calcium beryllium arsenide (CaBe$_2$As$_2$) [P$\bar{3}$m1] by HSE06 + SOC => intrinsic electron or hole concentration at 600 K 8.9e+14 cm^-3, intrinsic electron or hole concentration at 900 K 7e+16 cm^-3
BaMgGe [P4/nmm] by r2SCAN + SOC (remark: The undoped crystal's own electrons and holes change the coefficient by 10 μV/K or more up to 10²⁰ per cm³ at 300 K, up to 10²⁰ at 600 K and up to 10²¹ at 900 K, and the second set's often at heavier doping and lower temperature too. Those values hang on the overlap, and on giving electrons and holes the same relaxation time. r2SCAN can close a real gap. HSE06 gives these bands no gap) => intrinsic electron or hole concentration at 300 K 1.6e+20 cm^-3, intrinsic electron or hole concentration at 600 K 1.7e+20 cm^-3, intrinsic electron or hole concentration at 900 K 2e+20 cm^-3
ScNiP [Pnma] by r2SCAN + SOC (remark: The undoped crystal's own electrons and holes change the coefficient by 10 μV/K or more up to 10²⁰ per cm³ at 300 K, up to 10²⁰ at 600 K and up to 10²¹ at 900 K, and the second set's often at heavier doping and lower temperature too. Those values, of which some even have their sign reversed, hang on the overlap, and on giving electrons and holes the same relaxation time. r2SCAN can close a real gap. HSE06 gives these bands no gap) => intrinsic electron or hole concentration at 300 K 5.7e+19 cm^-3, intrinsic electron or hole concentration at 600 K 1.5e+20 cm^-3, intrinsic electron or hole concentration at 900 K 3.1e+20 cm^-3
Na2MgPb [P63/mmc] by r2SCAN + SOC (remark: The undoped crystal's own electrons and holes change the coefficient by 10 μV/K or more up to 10²⁰ per cm³ at 300 K, up to 10²⁰ at 600 K and up to 10²⁰ at 900 K, and the second set's often at heavier doping and lower temperature too. Those values, of which some even have their sign reversed, hang on the overlap, and on giving electrons and holes the same relaxation time. r2SCAN can close a real gap. HSE06 gives these bands no gap) => intrinsic electron or hole concentration at 300 K 6.5e+19 cm^-3, intrinsic electron or hole concentration at 600 K 8.1e+19 cm^-3, intrinsic electron or hole concentration at 900 K 1.1e+20 cm^-3